First-principles data

Within PET-MAD-S 1.6 (machine-learned potential), GaAlP2 (P-4m2) is found to have an average lattice thermal conductivity at 300 K of 47.98 W m-1 K-1, a lattice thermal conductivity κ⊥ (normal to c) at 300 K of 53.06 W m-1 K-1, a c-axis component of the lattice thermal conductivity tensor at 300 K of 37.83 W m-1 K-1 and an isotopically pure lattice thermal conductivity κ_pure at 300 K, averaged over x, y and z of 49.39 W m-1 K-1.
Within WC, monoclinic MoW2TaP4 (#5) is found to have a DOS near EF (about ±0.2 eV) of 0.501 states/eV per atom.